[PBE0] GaAl2P3 in Imm2: calculated E_g = 2.93 eV